Simulation summary

According to r2SCAN+rVV10, a freestanding ZrO₂ membrane with (001) faces and 6 cation layers, derived from the antipolar orthorhombic Pbca polymorph (Miller indices refer to a 10.1 × 5.3 × 5.1 Å cell, 2 O per 53 Å² cell on each surface replaced by 2 F each) (remark: not checked against measurements) has an effective coordination number (ECoN) of cation layer 1, counted from the surface (average of the two surfaces) of 5.5, an effective coordination number (ECoN) of cation layer 2, counted from the surface (average of the two surfaces) of 6.8 and an effective coordination number (ECoN) of cation layer 3, counted from the surface (average of the two surfaces) of 6.8.